Simulation summary

CsGaS$_{2}$ [#166], lattice fixed to that of CsScS$_{2}$
functional: r2SCAN
remark: without LO-TO splitting
maximum zone-center phonon frequency (no LO-TO splitting): 283 cm-1

ZnAl$_{2}$O$_{4}$ spinel [#227], uniaxial strain ∥ [110]: -2.25%
functional: mBEEF
computed direct band gap: 4.865 eV

As$_{2}$SSe$_{2}$ [#166], ε$_{biax}$ = -2.25% in the (0001) plane
functional: PBE0-1/3
computed electronic band gap: 1.83 eV
expt.: unstrained As2SSe2 (amorphous): optical gap 1.62 eV (298 K, glass; edge at 15% transmission, 0.178 cm thick (absorption about 8 cm-1), optical transmission)

Ca$_{2}$Mg$_{2}$SnGe [#74]
functional: SCAN+rVV10
remark: doubtful: it includes the strain energy of another functional's geometry
mixing energy relative to CaMgSn and CaMgGe in the P4/nmm structure: 13.95 meV/atom

LaCuPt2Zn2 [Cccm]
functional: HSE06
formation energy from the elements: -0.76 eV per atom

NaAcSeTe [#160]
functional: r2SCAN
direction-averaged hole mass m$_{h}$ (harmonic mean): 0.760 m0

Hf2CS [R-3m]
functional: PBEsol
bulk modulus B$_{0}$: 177 GPa

Ga$_{3}$NP$_{2}$ [#44], ε$_{biax}$ = -0.8% in the (001) plane
functional: MACE-MPA-0+D3(BJ) (machine-learned potential)
E(ε) − E(0): 0.706 meV/atom
mean in-plane stress σ$_{∥}$ (positive = tensile): -0.848 GPa